Crystal, Symmetry, Method, CIE 1976 lightness, Redness (a*), CIE 1976 b* coordinate, C*
tetragonal HfNi₅As, "P4/mmm, tetragonal", r2SCAN, 81, -1, 4, 4
Cd2Re2O7, Fd-3m, r2SCAN, 42, 15, -9, 18
A15 Nb₃Os, "Pm3̄n, cubic", r2SCAN, 84, -2, 1, 2
cubic ScHfW₄, "F4̄3m, cubic", r2SCAN, 82, -3, -2, 3
Mg4Ni3Sn8, P-4m2, r2SCAN, 86, 0.00, 3, 3
orthorhombic V₆W₅Al, "Immm, orthorhombic", r2SCAN, 80, 2, 3, 4
rhombohedral MgTi₃Ir₄, "R3̄m, rhombohedral", r2SCAN, 76, 0.00, -3, 3
hexagonal HfTiCAs, "P6₃mc, hexagonal", r2SCAN, 72, -2, 1, 2
tetragonal Au₅SnGe, "P4/mmm, tetragonal", r2SCAN, 85, 0.00, 3, 3
orthorhombic Ti₃CSb, "Cmcm, orthorhombic", r2SCAN, 73, 1, 4, 4
orthorhombic HfVCr, "Imma, orthorhombic", r2SCAN, 82, 2, 5, 5
hexagonal RuBe₂, "P6₃/mmc, hexagonal", r2SCAN, 84, -1, 3, 3
tetragonal Sc₃MgPd₁₂, "P4/mmm, tetragonal", r2SCAN, 81, -4, -9, 10
cubic RuZn₃, "Pm3̄m, cubic", r2SCAN, 66, -2, -6, 6
trigonal La₂Pt₆Si, "P3̄m1, trigonal", r2SCAN, 78, 1, 2, 2
tetragonal SrRhZnSi₂, "I4̄m2, tetragonal", r2SCAN, 65, 1, -8, 8